Calculated properties

formula	case	theory	remark	result
vacuum-separated Hf0.5Zr0.5O2 (100) slab containing 8 cation planes and constructed from the tetragonal structure (space group P42/nmc)	indexed with a = 3.6 Å, b = 3.6 Å, c = 5.2 Å, Hf and Zr on alternating planes, each surface with 1 × (2 Cl in place of one O) per 37 Å²	one-shot HSE06 on r2SCAN+rVV10 orbitals and geometries	not checked against measurements; the bare film is only metastable	total-energy change per oxygen atom of the bare film replaced by 2 Cl, with uptake of HCl and release of H2O (exothermic if negative) -2.611 eV; Δ(E_vac − E_VBM) relative to the bare film (bulk VBM, mean of the two faces) 1.78 eV
slab model of the orthorhombic Pca21 ZrO2 (010) surface (free-standing, 4 cation layers)	polar along c, each face carrying 2 × 2 F in place of 2 O per 27 Å²	HSE06 on r2SCAN+rVV10 geometries	not checked against measurements; the bare film is only metastable; it may have no barrier to the lower form; only metastable	total-energy change per oxygen atom of the bare film replaced by 2 F, with uptake of HF and release of H2O (exothermic if negative) -2.266 eV; Δ(E_vac − E_VBM) relative to the bare film (bulk VBM, mean of the two faces) 1.31 eV